DFT results

| crystal | space group | system | theory | remark | surface energy γ [J/m2] | measured |
|---|---|---|---|---|---|---|
| In3PAsSb | Imm2 | (100) surface, 8.7 Å film | GGA-PBEsol | - | 0.51 | - |
| PtNiGeSi(010) slab | Pmc2₁, No. 26 | 5.9 Å thick film | MACE-MPA-0 (machine-learned potential) | - | 1.45 | - |
| zinc-blende gallium monoarsenide(110) slab | F4̄3m, No. 216 | 22.4 Å thick film | PET-OMat-S+D3(BJ) (machine-learned potential) | - | 0.80 | surface energy 0.87 J/m² ((110) face, fracture energy, fracture experiments) |
| beta-trisilicon tetranitride(0001) slab | - | 7.3 Å thick film | vdW-DF-cx | doubtful: it includes the strain energy of another functional's geometry | 3.16 | Si3N4 (phase not stated): mean surface energy 1.8 J/m² (powder, clean, not oxidised) |
| PbCaO₂(100) slab | Pmma, No. 51 | 9.8 Å thick film | LAK | doubtful: it includes the strain energy of another functional's geometry | 0.42 | - |
| CoNi3B2 | Fmm2 | (110) surface, 3.6 Å film | PET-OMat-S (machine-learned potential) | - | 2.25 | - |
| CaGa₂As₂(112̄0) slab | R3̄m, No. 166 | 4.0 Å thick film | MS2 | doubtful: it includes the strain energy of another functional's geometry | 0.65 | - |
| lutetium orthoaluminate (LuAlO₃) | R3c, No. 161 | (112̄0) surface plane, 10.5 Å thick film | PBE+D4 | doubtful: it includes the strain energy of another functional's geometry | 1.63 | - |
| dipotassium trisulfide (K₂S₃) | Cmc2₁, No. 36 | (100) surface plane, 7.1 Å thick film | revPBE | doubtful: it includes the strain energy of another functional's geometry | 0.16 | - |
| PtNiSi(112̄0) slab | P3m1, No. 156 | 7.8 Å thick film | RPBE | doubtful: it includes the strain energy of another functional's geometry | 1.63 | - |
| ThPb(112̄0) slab | R3̄m, No. 166 | 8.7 Å thick film | DFT-LDA | doubtful: it includes the strain energy of another functional's geometry | 1.10 | - |
| HfZrCN | R3m | (11-20) surface, 9.8 Å film | r²SCAN | doubtful: it includes the strain energy of another functional's geometry | 3.32 | - |